Simulation summary

1. Mg3CdZn2O6 (P3m1, trigonal): PBEsol (remark: doubtful: the cell and its end members may not have kept one structure) formation energy referenced to the P-3m1 phases of Mg2ZnO3 and Cd2ZnO3 15.55 meV atom⁻¹
2. MgCdZnO3 (P3m1, trigonal): PBEsol (remark: doubtful: the cell and its end members may not have kept one structure) formation energy referenced to the P-3m1 phases of Mg2ZnO3 and Cd2ZnO3 20.24 meV atom⁻¹